First-principles data

Calculations on TlMoOI4 in C2 with hybrid DFT (HSE06) yield a largest absolute integrated magnetization in any Mo atomic sphere of 0.41 μ_B.